Simulation summary

* CoSi$_2$ (Fm$\bar{3}$m, #225), vacancy-mediated migration of Au, on Si's site, paired with a vacancy of Si, rich limits set by the pure elements or spontaneous vacancies, ignoring other compounds: RPBE on r2SCAN geometries (remark: the same calculation in r2SCAN missed its lab check; diffusion in real samples may be far faster) activation energy for diffusion including vacancy formation in the cobalt-rich limit 1.78 eV, activation energy for diffusion including vacancy formation in the silicon-rich limit 2.40 eV